First-principles data

When the Ca_Zr-H_i associate in baddeleyite (zirconium(IV) oxide) (charge 0, spin 1/2, about C1 symmetry, nucleus: O with 2 Zr at 2.09 to 2.14 Å, 1 O at 2.30 Å and 1 Ca at 2.50 Å, with the most spin) is calculated with HSE06 (remark: this charge is never the stable one), the ¹⁷O principal hyperfine coupling constant (smallest in magnitude) is 45.8 MHz, the intermediate-magnitude principal value of the ¹⁷O hyperfine tensor is 47.6 MHz, the ¹⁷O A-tensor eigenvalue of largest magnitude is -254 MHz and the core-polarization contribution to the ¹⁷O isotropic hyperfine coupling constant is 86.3 MHz.
When the Si_Hf-Si_Hf associate in ferroelectric orthorhombic hafnium(IV) oxide (charge -1, spin 1/2, about C1 symmetry, nucleus: O with 3 Hf at 2.05 to 2.19 Å, 2.74 Å from the atom with the most spin) is calculated with HSE06 (remark: this charge is never the stable one; the electron may be partly the host's own), the ¹⁷O principal hyperfine coupling constant (smallest in magnitude) is -16.3 MHz, the intermediate-magnitude principal value of the ¹⁷O hyperfine tensor is -16.4 MHz, the ¹⁷O A-tensor eigenvalue of largest magnitude is -26.1 MHz and the core-polarization contribution to the ¹⁷O isotropic hyperfine coupling constant is 2.08 MHz.
When the Ga_Hf-W_Hf associate in HfZrO4 (hafnium zirconate) (Pc) (polar orthorhombic phase, Hf and Zr in alternate (001) planes, charge -1, spin 1, about C1 symmetry, nucleus: O with 1 Ga at 2.07 Å, 1 W at 2.17 Å and 2 Zr at 2.17 to 2.31 Å, 2.17 Å from the atom with the most spin) is calculated with HSE06, the ¹⁷O principal hyperfine coupling constant (smallest in magnitude) is 0.42 MHz, the intermediate-magnitude principal value of the ¹⁷O hyperfine tensor is 2.17 MHz, the ¹⁷O A-tensor eigenvalue of largest magnitude is -5.74 MHz and the core-polarization contribution to the ¹⁷O isotropic hyperfine coupling constant is 0.81 MHz.